Computed values

Within DFT-HSE06, Ca2CdP2 (Cmc21) is found to have a ΔH_f of -1.01 eV per atom.
Nb4AgLaO12 (P2/c) was studied in DFT-r2SCAN, where its ΔH_f equals -2.84 eV per atom.
Within DFT-r2SCAN, AlNaS2 (I4/mcm) is found to have a ΔH_f of -1.38 eV per atom.
IrI3F2 (P2/m) (without spin polarization) was studied in rev-vdW-DF2, where its ΔH_f equals -0.66 eV per atom.
Within DFT-r2SCAN, CrBe3O6 (P31m) is found to have a ΔH_f of -2.32 eV per atom.
Within r2SCAN+rVV10, ZrBi2S5 (C2/m) is found to have a ΔH_f of -0.89 eV per atom.
KY2S3 (P-3m1) was studied in r2SCAN+rVV10, where its ΔH_f equals -2.23 eV per atom.
SnAu2Lu2 (P4/mbm) was studied in DFT-r2SCAN, where its ΔH_f equals -0.86 eV per atom.